{"formula": "2H-molybdenum ditelluride", "case": "lead on the molybdenum site", "xc": "HSE", "distance between Pb and its nearest neighbor Te in the -2 charge state [angstrom]": 2.95, "Pb dopant offset from the lattice site at q = -2 [angstrom]": 0.11}